First-principles data

- scrutinyite (PbO2), (010) facet, thickness t = 14.8 Å: DFT-r2SCAN IP 7.6 eV
- BaBe2N2 in I4/mcm, neutral Be self-interstitial, vs. pure elements, 30 atoms/cell: DFT-HSE06 (remark: doubtful: it includes the strain energy of another functional's geometry) ΔE_f 2.9 eV
- Ni9InSn2 in P4/mmm, neutral In vacancy, 48-atom cell: DFT-PBEsol electronic DOS in a window of about ±0.4 eV centered on the Fermi energy 1.095 states/eV per atom, spin polarization near E_F -19.88 %, total spin magnetic moment of the cell 5.611 Bohr magnetons, maximum site-projected spin moment 0.368 Bohr magnetons
- La2RhBi4 in P-4m2, Si dopant on a Bi site (site 2 of 3), 1 in every 16 substituted: r2SCAN+SOC electronic DOS in a window of about ±0.4 eV centered on the Fermi energy 0.669 states/eV per atom
- SrBi2O4 in C2/m: M08-HX calculated largest energy gap near the Fermi level 6.442 eV, calculated electronic gap between occupied and empty levels 6.442 eV
- Ta5Ru in C2/m, (110) facet, thickness t = 9.2 Å: r2SCAN+rVV10 (remark: doubtful: it includes the strain energy of another functional's geometry) specific surface energy 3.3 J m⁻²
- Hf3GeCN in P-3m1: DFT-PBEsol B_0 197 GPa
- Sc2Ag3Ga2 in Cmmm, (110) surface, 12.0 Å film: MACE-MPA-0 (machine-learned potential) specific surface energy 1.1 J m⁻²
- Mg3Hf2 in R-3m, (11-20) facet, thickness t = 6.3 Å: DFT-PBEsol specific surface energy 1.3 J m⁻²
- AlO in I4/mmm: SG4 C11 171.5 GPa, C12 217.3 GPa, C13 63.50 GPa, C33 205.7 GPa, C44 44.07 GPa
- CrMn3Te8 in R-3m, 2D slab, 2 monolayers: rVV10 cleavage energy 0.5 J m⁻²
- BaSI in C2/m, (010) facet, thickness t = 9.5 Å: WC IP 4.2 eV
- Y2CdGe2 in P4/mbm, Ga dopant on a Ge site, 1 in every 12 substituted: DFT-PBEsol electronic DOS in a window of about ±0.4 eV centered on the Fermi energy 0.357 states/eV per atom
- Fe5As4 in Imm2: DFT-HSE06 calculated VBM–CBM gap 0.0 eV
- Ca2AlCrF10 in P-1: PBEsol+U magnetic moment per atom 0.2 μB per atom
- Ba2Se3 in P-1, (010) facet, thickness t = 4.9 Å: r2SCAN+SOC (remark: doubtful: it includes the strain energy of another functional's geometry) specific surface energy 0.5 J m⁻²
- CaMgNi2In4 in Amm2, (010) facet, thickness t = 8.4 Å: DFT-PBEsol workfunction 3.9 eV
- CaTi2O4-type FeCr2O4, neutral Cr antisite on the Fe site, supercell size: 42 atoms: DFT-HSE06 calculated electronic gap between occupied and empty levels 2.654 eV, total spin magnetic moment of the cell 0.000 Bohr magnetons, maximum site-projected spin moment 3.560 Bohr magnetons
- Ru3Sn7 in Im-3m, Ag substituting for Sn (7-fold site), 1 in 28: MACE-MPA-0+D3(BJ) (machine-learned potential) substitution energy E_sub 1.4 eV
- Cs6Fe2O5 in Cm: SCAN0 calculated largest energy gap near the Fermi level 3.814 eV, calculated electronic gap between occupied and empty levels 3.814 eV, maximum site-projected spin moment 3.585 Bohr magnetons
- TiTa2VC3 in R3m: DFT-PBEsol electronic DOS in a window of about ±0.4 eV centered on the Fermi energy 0.543 states/eV per atom
- TiIrCuAl in F-43m, (110) facet, thickness t = 4.3 Å: DFT-PBEsol specific surface energy 2.0 J m⁻²
- In3GaTe3Se in Pm: MACE-MPA-0+D3(BJ) (machine-learned potential) B_0 22 GPa
- theta-CuGa2 in P4/mmm, Zn substituting for Cu, 1 in 8: DFT-PBEsol (remark: doubtful) substitution energy E_sub 0.5 eV